First-principles data

r²SCAN+rVV10 predicts that the band of the antisymmetric Hf-O stretch of OH bonded to two Hf (the lower in wavenumber of 2 such; one mode per cell) at the reacting site before the step O-HfCl3* + H2O → O-HfCl2(OH)* + HCl (earlier: HfCl4 binds at O-H and loses Cl as HCl) on HfO2 (amorphous, surface OH: 6.7 nm⁻²) (lateral cell size 1.2 nm²) (remark: not checked against measurements; one small patch, and a learned potential made the glass) has an infrared intensity per cell for polarization perpendicular to the surface of 26 km/mol.
r²SCAN-D4/SMD//B3LYP-D4 predicts that HF-mediated Si–O bond scission in the SiO2 model cluster SiF3-OSiH3 in water (6 additional explicit water molecules, 1 M etchant, associative mechanism) (remark: this method missed its lab check; no saddle was found, so a constrained structure stands in for it) has a ΔG of TS1 for Si-F bond formation at 25 °C with respect to the separate reactants of 25.3 kJ mol⁻¹.
DFT-PBEsol predicts that a 5-atom ruthenium cluster adsorbed on θ-TaN(0001) whose next N sites are all filled by NH (remark: an idealized termination; the same calculation in r2SCAN+rVV10 missed its lab check; reactions weren't searched for, so a lower one may exist) has a ΔE (surface-bond-breaking vs lowest-energy intact configuration) of -1.29 eV.
PBE0-D3(BJ)//ωB97X-D3(BJ) gives the gas-phase ligand exchange Ta(N(CH3)2)5 + Si2H6 → TaH(N(CH3)2)4 + CH3N(CH3)SiH2SiH3 (remark: not checked against measurements) a Δ_rH(298 K) of 22.5 kJ mol⁻¹.
r²SCAN+rVV10 predicts that CoSi2(111) (Si/Co/Si trilayer termination) + 8.2 O/nm² (adsorbed on the bare surface) (lateral cell area of 1.10 nm²) (remark: a rebuilt layer, which a real surface needn't reach) has an initial-state mean Bader charge of the surface silicon atoms that go on to bond 1 added O of 0.41 e, a ⟨q_Bader⟩ after modification, surface Si coordinated by 1 added O of 1.29 e, an average backbond length to Co before the modification for surface Si bound to 1 of the added O (intact backbonds only) of 2.264 Å and a mean d(Si–Co) of intact back bonds, post-modification, surface Si with 1 added O of 2.304 Å.
r²SCAN on HSE06 geometries gives the In_{Si}-Au_{Si} associate in diamond cubic elemental silicon (#227) (charge +1, spin 1/2, about Cs symmetry, nucleus: Si with 4 Si at 2.35 to 2.36 Å, 3.76 Å from the atom with the most spin) (remark: the isotropic part lacks core polarization) an isotropic hyperfine interaction with the ²⁹Si nucleus of -11.5 MHz and an anisotropic part b of the silicon-29 hyperfine interaction (where A∥ = a + 2b) of -3.08 MHz.
ωB97M-V//r²SCAN+rVV10 predicts that the reaction Sn* + 4 F* + CF3COOH(g) → Sn vacancy + SnF3(CF3COO)(g) + HF(g) at a top Sn atom (originally bonded to 5 O and 1 F) on fluorinated rutile SnO2(110) (9.3 F/nm²) (lateral cell area of 1.29 nm²) (remark: r2SCAN+rVV10 missed its lab check on which materials etch; sensitive to the slab's thickness) has an overall reaction energy per atom removed of 5.97 eV.
r²SCAN+rVV10//rev-vdW-DF2 predicts that the surface reaction SiH2Cl2_ad → SiH2Cl_ad + Cl_ad on Si-terminated WSi2(112) (tetragonal phase) in the presence of 18.5 coadsorbed W per nm² (simulation cell of 1.24 nm² in the surface plane) (remark: the same calculation in rev-vdW-DF2 missed its lab check on clean surfaces' barriers; an adsorbed state may be short-lived; the layer is metastable; only an estimate, as no saddle converged; further bonds break past the saddle) has a transition-state energy relative to the separately adsorbed products of 1.27 eV.